- cation-ordered orthorhombic TiZnN₂: r2SCAN meta-GGA density ρ 4.90 g/cm³, decomposition energy ΔEd (compound minus competing phases) -57 meV per atom, cohesive energy per atom 5.00 eV atom⁻¹
- Sr₁₉O₂₀ (space group P4/n): r2SCAN meta-GGA density ρ 4.80 g/cm³, decomposition energy ΔEd (compound minus competing phases) 90 meV per atom, cohesive energy per atom 5.15 eV atom⁻¹
- Zr₃₅Al₁₂N₂₅ (space group C2/m): DFT (PBEsol) density ρ 6.39 g/cm³, decomposition energy ΔEd (compound minus competing phases) 14 meV per atom, density of states at the Fermi level 0.25 per eV per atom
- ScPo₂ (space group P3̄m1): vdW-DF-cx density ρ 8.24 g/cm³, decomposition energy ΔEd (compound minus competing phases) 80 meV per atom, density of states at the Fermi level 0.55 per eV per atom
- Hf₈Pt₂N₇ (space group R3m): r2SCAN meta-GGA density ρ 14.65 g/cm³, decomposition energy ΔEd (compound minus competing phases) 110 meV per atom, cohesive energy per atom 7.31 eV atom⁻¹, density of states at the Fermi level 0.21 per eV per atom
- SnTaO3 (space group C2): r2SCAN meta-GGA density ρ 6.91 g/cm³, decomposition energy ΔEd (compound minus competing phases) 108 meV per atom, cohesive energy per atom 6.31 eV atom⁻¹, density of states at the Fermi level 0.01 per eV per atom
- CoFeTc₂Th₂Si₄ (space group Ibam): r2SCAN meta-GGA density ρ 8.74 g/cm³, decomposition energy ΔEd (compound minus competing phases) 12 meV per atom, cohesive energy per atom 5.91 eV atom⁻¹, density of states at the Fermi level 0.59 per eV per atom
- AlFe₃Nb₂ (space group P6₃/mmc): r2SCAN meta-GGA density ρ 7.58 g/cm³, decomposition energy ΔEd (compound minus competing phases) -28 meV per atom, cohesive energy per atom 5.28 eV atom⁻¹, density of states at the Fermi level 0.86 per eV per atom
- GaRh₄NbMg₄ (space group Amm2): r2SCAN meta-GGA density ρ 7.10 g/cm³, decomposition energy ΔEd (compound minus competing phases) 33 meV per atom, cohesive energy per atom 4.34 eV atom⁻¹, density of states at the Fermi level 0.37 per eV per atom
- VTa₄Si₃ (space group I4/mcm): DFT (PBEsol) density ρ 11.93 g/cm³, decomposition energy ΔEd (compound minus competing phases) 34 meV per atom, density of states at the Fermi level 0.45 per eV per atom
- Os2GeSi2 (space group Pbcn): r2SCAN meta-GGA density ρ 11.69 g/cm³, decomposition energy ΔEd (compound minus competing phases) 32 meV per atom, cohesive energy per atom 6.18 eV atom⁻¹
- PbI₂ (space group Fd3̄m): r²SCAN+rVV10 density ρ 5.94 g/cm³, decomposition energy ΔEd (compound minus competing phases) -729 meV per atom, cohesive energy per atom 2.73 eV atom⁻¹; vs lab value: PbI2 (P-3m1): cohesive energy = 139.7 kcal/mol; PbI2 (hexagonal, layered, P-3m1): density = 6.2 g/cm³